crystal & system & theory & remark & result \\
\hline
layered hexagonal GaN doped with 16.7 cat% Sc, held flat & stress-free, one quasi-random Ga40Sc8N48 cell & r2SCAN+rVV10 & - & volume per cation 22.75 Å3; c-to-a ratio 1.364 \\
polar orthorhombic (Pca21) Hf0.5Zr0.5O2 with Ti on 6.25% of the cation sites & clamped to the polar phase's (111) plane at -3% biaxial strain, in its own lowest orientation, one quasi-random Hf15Zr15Ti2O64 cell & r2SCAN+rVV10 & - & volume per cation 32.04 Å3; σin-plane, mean (+ tensile, − compressive) -13.4 GPa \\
tetragonal (P42/nmc) HfO2 doped with 6.25 at.% Ce (cation basis) & clamped to the polar phase's (111) plane at -1% biaxial strain, in its own lowest orientation, one quasi-random Hf30Ce2O64 cell & r2SCAN+rVV10 & the tetragonal cell is distorted, and is tetragonal only on average & volume per cation 34.75 Å3; σin-plane, mean (+ tensile, − compressive) 1.2 GPa \\
wurtzite Ga0.75Sc0.25N with 12.5% B on the cation sublattice & stress-free, one quasi-random Ga30Sc12B6N48 cell, uniform polarization reversal through the layered hexagonal structure & r2SCAN+rVV10 & - & volume per cation site (TS) 22.50 Å3; saddle-point c/a ratio 1.447; calculated band-gap energy (at the transition state) 2.1 eV \\
w-GaN:Sc with Sc at 41.7% of cation sites, filling adjacent (0001) cation layers successively & stress-free, Ga28Sc20N48 cell & r2SCAN+rVV10 & - & volume per cation 25.08 Å3; c-to-a ratio 1.601; u_avg (wurtzite internal parameter) 0.3816 \\
layered hexagonal AlN doped with 33.3 cat% Gd, held flat & clamped to the wurtzite phase's (0001) plane at 0% biaxial strain, one quasi-random Al32Gd16N48 cell & r2SCAN+rVV10 & - & volume per cation 24.76 Å3; c-to-a ratio 1.521; σin-plane, mean (+ tensile, − compressive) -16.1 GPa \\
antipolar Pbca phase of Hf0.5Zr0.5O2 with Mn substituted on 9.38% of the cation sites and 4.69% of the O sites vacant for charge compensation & stress-free, one quasi-random Zr15Hf14Mn3O61 cell & r2SCAN+rVV10 & - & volume per cation 33.23 Å3; net cell spin moment with initial moments aligned parallel 15 Bohr magnetons \\
polar orthorhombic (Pca21) HfO2 with Si on 6.25% of the cation sites & stress-free, one quasi-random Hf30Si2O64 cell, uniform polarization reversal with oxygen crossing the cation planes, through Pbcm & r2SCAN+rVV10 & - & volume per cation site (TS) 32.42 Å3; calculated band-gap energy (at the transition state) 4.7 eV \\
Ge-doped polar orthorhombic ZrO2 (Pca2₁) with Ge on 6.25% of cation sites & (111) film at +2% biaxial strain, one quasi-random Zr30Ge2O64 cell, lowest unconstrained path found for polarization reversal in 32 formula units & r2SCAN+rVV10 & the polar phase is strongly distorted & volume per cation site (TS) 34.42 Å3; calculated band-gap energy (at the transition state) 4.4 eV \\
polar orthorhombic HfO2 (space group 29) with cation-site Be at 9.38% and compensating O vacancies on 4.69% of the O sublattice & stress-free, one quasi-random Hf29Be3O61 cell & r2SCAN+rVV10 & the polar phase is strongly distorted; a more distorted form of the stress-free polar phase is lower & volume per cation 32.84 Å3; average polar distortion amplitude per anion, measured from the fluorite positions 0.241 Å \\
polar orthorhombic (Pca21) HfO2 with Y on 12.5% of the cation sites and F on 6.25% of the anion sites & stress-free, one quasi-random Hf28Y4O60F4 cell, lowest unconstrained path found for polarization reversal in 32 formula units & r2SCAN+rVV10 & - & volume per cation site (TS) 33.78 Å3; calculated band-gap energy (at the transition state) 4.9 eV \\
yttrium-doped tetragonal HfO2 (space group P42/nmc) with Y on 12.5% of its cation sites and compensating vacancies on 3.12% of its O sites & clamped to the polar phase's (111) plane at +2% biaxial strain, in its own lowest orientation, one quasi-random Hf28Y4O62 cell & r2SCAN+rVV10 & the tetragonal cell is distorted, and is tetragonal only on average & volume per cation 34.10 Å3; σin-plane, mean (+ tensile, − compressive) 4.9 GPa \\
wurtzite GaN with Y on 16.7% of the cation sites & (0001) film at +2% biaxial strain, one quasi-random Ga40Y8N48 cell, uniform polarization reversal through the layered hexagonal structure & r2SCAN+rVV10 & - & volume per cation site (TS) 23.87 Å3; saddle-point c/a ratio 1.466; calculated band-gap energy (at the transition state) 1.8 eV \\
Y–Gd co-doped polar o-phase Hf0.5Zr0.5O2 (Pca2_1) with Y on 3.12% and Gd on 3.12% of cation sites, compensated by vacancies on 1.56% of O sites & stress-free, one quasi-random Hf15Zr15YGdO63 cell & r2SCAN+rVV10 & - & volume per cation 33.88 Å3; average polar distortion amplitude per anion, measured from the fluorite positions 0.274 Å \\
(Lu,Ta)-codoped Hf0.5Zr0.5O2 in the non-polar Pbcn phase, with Lu on 3.12% and Ta on 3.12% of cation sites & stress-free, one quasi-random Hf15Zr15LuTaO64 cell & r2SCAN+rVV10 & - & volume per cation 36.69 Å3 \\
Si-doped polar orthorhombic ZrO2 (Pca2₁) with Si on 6.25% of cation sites & (001) film at -1% biaxial strain, one quasi-random Zr30Si2O64 cell, uniform polarization reversal with oxygen crossing the cation planes, through Pbcm & r2SCAN+rVV10 & - & volume per cation site (TS) 33.04 Å3; calculated band-gap energy (at the transition state) 4.4 eV \\